{"compound": "orthorhombic CsHg2", "space_group": "Imma, No. 74", "method": "r²SCAN+rVV10, from the optical spectrum", "free-carrier plasma energy [eV]": 2.78}
{"compound": "tetragonal Li2Cd3", "space_group": "P4/mbm, No. 127", "method": "r²SCAN, from the optical spectrum", "free-carrier plasma energy [eV]": 6.02}
{"compound": "tetragonal Li5Hg2Bi5", "space_group": "I4mm, No. 107", "method": "r²SCAN+rVV10, from the optical spectrum", "free-carrier plasma energy [eV]": 6.98}
{"compound": "Ba3Nb16O23", "space_group": "Cmmm", "method": "r²SCAN, from the optical spectrum", "free-carrier plasma energy [eV]": 2.09}